Simulation summary

| Formula | Method | Equilibrium interface separation deq [Å] |
|---|---|---|
| Ni(001)–Nb-terminated Nb2AlC(0001) interface | r2SCAN+rVV10 | 2.12 |